First-principles data

| Formula | Case | Functional | Remark | Quadrupole coupling C_Q of ¹⁷O [MHz] |
|---|---|---|---|---|
| amorphous In-Zn-O with In:Zn = 5:1 | O atom (bonded to 4 In at 2.11 to 2.41 Å), quenched, defect-free, sample ID 1 | LAK on r²SCAN geometries | such values missed their lab check; a learned potential made the glass | 2.68 |